First-principles data

## wolframite-type ScTaO4, Al_{Sc}, 1 in 4
MACE-MPA-0+D3(BJ) (machine-learned potential) results
substitution energy: 1.95 eV

## Rb2MgCdF6 (P4/mmm), Br substituting for F (next to 2 Cd), 1 in 18
HSE06 results
substitution energy: 3.25 eV

## Ti3Ir2Si3 (Cmcm), Ag substituting for Ir, 1 in 12
HSE06 results
remark: doubtful: it includes the strain energy of another functional's geometry
substitution energy: 2.75 eV

## Ca2RhPdN (P4/mmm), O_{N}, 1 in 6
GGA-PBEsol results
substitution energy: -2.27 eV

## Ni3Si4 (R-3m), Sn_{Si} (6-fold site), 1 in 16
GGA-PBEsol results
substitution energy: 0.43 eV

## Sc5Ge3 (P63/mcm), Ta substituting for Ge, 1 in 12
LDA results
remark: doubtful: it includes the strain energy of another functional's geometry
substitution energy: 3.90 eV

## Ga7P2Sb5 (Cm), Si substituting for Ga (site 1 of 7), 1 in 21
SOGGA11 results
substitution energy: 0.78 eV

## diamond-cubic Ge (Fd-3m), Zn substituting for Ge, 1 in 54
vdW-DF2 results
remark: doubtful: it includes the strain energy of another functional's geometry
substitution energy: 0.45 eV

## Sc4RhPt2Pd (R-3m), Zn_{Pt}, 1 in 8
PET-OMat-S (machine-learned potential) results
substitution energy: 1.74 eV

## MgCdSe2 (P3m1), As substituting for Se (site 5 of 6), 1 in 24
r²SCAN+rVV10 results
substitution energy: 3.18 eV

## LaLuCu2O2Se2 (P4mm), As_{Se} (site 2 of 2), 1 in 8
r²SCAN+D3(BJ) results
substitution energy: 1.25 eV

## Cd2Zn3Se5 (I-4m2), Ga_{Zn} (site 1 of 2), 1 in 9
GGA-PBEsol results
remark: doubtful: it relaxed to a cell whose proportions differ from the given one's by over 8%
substitution energy: 1.17 eV

## rock-salt InSe (Fm-3m), Na substituting for In, 1 in 16
OFR2 results
remark: doubtful: it includes the strain energy of another functional's geometry
substitution energy: -1.51 eV

## NbCo4Cu (F-43m), Ir_{Co}, 1 in 16
MACE-MPA-0 (machine-learned potential) results
substitution energy: -0.18 eV

## Sc3Te4 (Cmmm), Cl substituting for Te (5-fold site), 1 in 16
r²SCAN+SOC results
remark: doubtful: it includes the strain energy of another functional's geometry
substitution energy: -0.15 eV

## BiSb3Se6 (P21/m), Br substituting for Se (site 4 of 6), 1 in 24
GGA-PBEsol results
remark: doubtful
substitution energy: -0.14 eV

## B2 NiAl (Pm-3m), Mg_{Ni}, 1 in 16
BEEF-vdW results
substitution energy: 2.05 eV

## HfCu2 (P6/mmm), Ag substituting for Cu, 1 in 24
GGA-PBEsol results
substitution energy: 0.40 eV

## pyrite-type GeN2 (Pa-3), Bi_{Ge}, 1 in 8
optB88-vdW results
remark: doubtful: it includes the strain energy of another functional's geometry
substitution energy: 4.28 eV

## SrCaN4 (C2), Lu_{Sr}, 1 in 4
GGA-PBEsol results
substitution energy: -0.40 eV

## BaAu2SiSe4 (I222), Ga_{Si}, 1 in 4
r²SCAN results
substitution energy: -0.08 eV

## L12 Pt3Ag, Re_{Ag}, 1 in 8
OFR2 results
substitution energy: -0.52 eV

## Hf3Cu2Al7 (C2/m), Pd substituting for Cu, 1 in 6
MACE-MPA-0 (machine-learned potential) results
substitution energy: -1.33 eV

## YHfZn2 (P4/mmm), Cd_{Zn}, 1 in 16
r²SCAN+rVV10 results
substitution energy: 0.40 eV

## L11 PtCu (R-3m), Ge_{Pt}, 1 in 16
r²SCAN results
remark: doubtful
substitution energy: 0.49 eV

## HfNbMn2 (P4/mmm), W_{Nb}, 1 in 8
r²SCAN results
substitution energy: 0.13 eV

## GeS2 (Fdd2), In_{Ge} (site 1 of 2), 1 in 12
N12 results
remark: doubtful: it includes the strain energy of another functional's geometry
substitution energy: 1.43 eV

## TiMnRh2 (P4/mmm), Ni_{Mn}, 1 in 8
PET-OMat-S (machine-learned potential) results
substitution energy: 0.45 eV

## YZrZn2 (Fm-3m), Sc substituting for Y, 1 in 8
r²SCAN results
substitution energy: -0.18 eV

## HfSn2Se6, Ta_{Hf} in a sheet, 1 in 4
SevenNet-l3i5 (machine-learned potential) results
remark: doubtful
substitution energy: 1.20 eV

## In3Bi3S8 (R-3m), Zn substituting for In (6-fold site), 1 in 6
WC results
remark: doubtful: it includes the strain energy of another functional's geometry
substitution energy: -0.08 eV

## Rb2SeBr4 (I4/mmm), S_{Br}, 1 in 16
r²SCAN results
substitution energy: 1.30 eV